Computed values

RbHSeO$_4$ (P1, #1) by r²SCAN => maximum thickness-shear electromechanical coupling coefficient k² 2.1 %, largest effective transverse piezoelectric coefficient of a clamped film 0.16 C/m2, maximum harvesting FOM (e$_{31}$,f)²/(ε_0ε_r) 0.56 GPa
Ca$_4$Mg$_4$Fe$_3$H$_{22}$ (P-43m, #215) by r²SCAN => maximum thickness-shear electromechanical coupling coefficient k² 0.6 %, largest effective transverse piezoelectric coefficient of a clamped film 0.19 C/m2, maximum harvesting FOM (e$_{31}$,f)²/(ε_0ε_r) 0.28 GPa
Mg3In2S6 (R3) by r2SCAN+rVV10 and r2SCAN => maximum thickness-shear electromechanical coupling coefficient k² 9.5 %, largest effective transverse piezoelectric coefficient of a clamped film 0.57 C/m2, maximum harvesting FOM (e$_{31}$,f)²/(ε_0ε_r) 3.5 GPa
cinnabar-type HgTe by r2SCAN+rVV10 and r2SCAN => maximum thickness-shear electromechanical coupling coefficient k² 16.1 %, largest effective transverse piezoelectric coefficient of a clamped film 1.26 C/m2, maximum harvesting FOM (e$_{31}$,f)²/(ε_0ε_r) 6.1 GPa
Cd$_3$BeS$_4$ (P-43m, #215) by r²SCAN => maximum thickness-shear electromechanical coupling coefficient k² 1.8 %, largest effective transverse piezoelectric coefficient of a clamped film 0.23 C/m2, maximum harvesting FOM (e$_{31}$,f)²/(ε_0ε_r) 0.66 GPa
InPSeS$_3$ (P1, #1) by r2SCAN+rVV10 and r2SCAN => maximum thickness-shear electromechanical coupling coefficient k² 2.9 %, largest effective transverse piezoelectric coefficient of a clamped film 0.31 C/m2, maximum harvesting FOM (e$_{31}$,f)²/(ε_0ε_r) 1.0 GPa
Cu$_2$Al$_2$Te$_3$Se (C2, #5) by r2SCAN+rVV10 and r2SCAN => maximum thickness-shear electromechanical coupling coefficient k² 0.0 %, largest effective transverse piezoelectric coefficient of a clamped film 0.03 C/m2, maximum harvesting FOM (e$_{31}$,f)²/(ε_0ε_r) 0 GPa
Bi2Cu2O2SeS (P4mm) by r²SCAN => maximum thickness-shear electromechanical coupling coefficient k² 0.8 %, largest effective transverse piezoelectric coefficient of a clamped film 0.32 C/m2, maximum harvesting FOM (e$_{31}$,f)²/(ε_0ε_r) 0.11 GPa
C$_{16}$H$_8$O$_{10}$V$_2$ (I4$_1$22, #98) by r2SCAN+rVV10 and HSE06 => maximum thickness-shear electromechanical coupling coefficient k² 0.2 %, largest effective transverse piezoelectric coefficient of a clamped film 0.04 C/m2, maximum harvesting FOM (e$_{31}$,f)²/(ε_0ε_r) 0.08 GPa
ZnMnGa4S8 (C2) by r2SCAN and HSE06 => maximum thickness-shear electromechanical coupling coefficient k² 0.6 %, largest effective transverse piezoelectric coefficient of a clamped film 0.16 C/m2, maximum harvesting FOM (e$_{31}$,f)²/(ε_0ε_r) 0.34 GPa
Ba$_2$Ag$_2$TeSeF$_2$ (P4mm, #99) by r²SCAN => maximum thickness-shear electromechanical coupling coefficient k² 0.0 %, largest effective transverse piezoelectric coefficient of a clamped film 0.06 C/m2, maximum harvesting FOM (e$_{31}$,f)²/(ε_0ε_r) 0.03 GPa
CuFeTeO$_6$ (P4$_2$nm, #102) by r2SCAN+U and HSE06 => maximum thickness-shear electromechanical coupling coefficient k² 0.3 %, largest effective transverse piezoelectric coefficient of a clamped film 0.29 C/m2, maximum harvesting FOM (e$_{31}$,f)²/(ε_0ε_r) 0.56 GPa
Li$_3$P$_7$ (P2$_1$2$_1$2$_1$, #19) by r²SCAN => maximum thickness-shear electromechanical coupling coefficient k² 1.3 %, largest effective transverse piezoelectric coefficient of a clamped film 0.14 C/m2, maximum harvesting FOM (e$_{31}$,f)²/(ε_0ε_r) 0.23 GPa
CdS (P6$_3$mc, #186) by r2SCAN+rVV10 and r2SCAN => maximum thickness-shear electromechanical coupling coefficient k² 5.4 %, largest effective transverse piezoelectric coefficient of a clamped film 0.46 C/m2, maximum harvesting FOM (e$_{31}$,f)²/(ε_0ε_r) 2.6 GPa
NiW$_3$(PO$_4$)$_6$ (P1, #1) by r2SCAN+U and HSE06 => maximum thickness-shear electromechanical coupling coefficient k² 1.5 %, largest effective transverse piezoelectric coefficient of a clamped film 0.35 C/m2, maximum harvesting FOM (e$_{31}$,f)²/(ε_0ε_r) 1.2 GPa
Zn3CrN4 (Pmn21) by r²SCAN => maximum thickness-shear electromechanical coupling coefficient k² 2.2 %, largest effective transverse piezoelectric coefficient of a clamped film 0.72 C/m2, maximum harvesting FOM (e$_{31}$,f)²/(ε_0ε_r) 3.7 GPa
Rb$_2$Li$_5$B$_7$O$_{14}$ (Ama2, #40) by r²SCAN => maximum thickness-shear electromechanical coupling coefficient k² 1.2 %, largest effective transverse piezoelectric coefficient of a clamped film 0.25 C/m2, maximum harvesting FOM (e$_{31}$,f)²/(ε_0ε_r) 1.1 GPa
Ca$_2$AsPO$_7$ (Cm, #8) by r²SCAN => maximum thickness-shear electromechanical coupling coefficient k² 4.4 %, largest effective transverse piezoelectric coefficient of a clamped film 0.54 C/m2, maximum harvesting FOM (e$_{31}$,f)²/(ε_0ε_r) 4.1 GPa
GaTiSbO$_6$ (P4$_2$nm, #102) by r²SCAN => maximum thickness-shear electromechanical coupling coefficient k² 0.2 %, largest effective transverse piezoelectric coefficient of a clamped film 0.35 C/m2, maximum harvesting FOM (e$_{31}$,f)²/(ε_0ε_r) 0.66 GPa
MgMn$_5$O$_8$ (I-4m2, #119) by r2SCAN+U and HSE06 => maximum thickness-shear electromechanical coupling coefficient k² 0.1 %, largest effective transverse piezoelectric coefficient of a clamped film 0.06 C/m2, maximum harvesting FOM (e$_{31}$,f)²/(ε_0ε_r) 0.03 GPa
CsClO$_3$ (R3m, #160) by r²SCAN => maximum thickness-shear electromechanical coupling coefficient k² 2.1 %, largest effective transverse piezoelectric coefficient of a clamped film 0.07 C/m2, maximum harvesting FOM (e$_{31}$,f)²/(ε_0ε_r) 0.1 GPa
BiFe$_2$InO$_6$ (R3, #146) by r2SCAN+U and HSE06 => maximum thickness-shear electromechanical coupling coefficient k² 2.4 %, largest effective transverse piezoelectric coefficient of a clamped film 0.31 C/m2, maximum harvesting FOM (e$_{31}$,f)²/(ε_0ε_r) 0.37 GPa
CaIn$_2$ZrO$_6$ (R3, #146) by r²SCAN => maximum thickness-shear electromechanical coupling coefficient k² 1.4 %, largest effective transverse piezoelectric coefficient of a clamped film 0.60 C/m2, maximum harvesting FOM (e$_{31}$,f)²/(ε_0ε_r) 3.0 GPa
W$_3$MoSe$_2$S$_6$ (P3m1, #156) by r2SCAN+rVV10 and r2SCAN => maximum thickness-shear electromechanical coupling coefficient k² 0.0 %, largest effective transverse piezoelectric coefficient of a clamped film 0.05 C/m2, maximum harvesting FOM (e$_{31}$,f)²/(ε_0ε_r) 0.02 GPa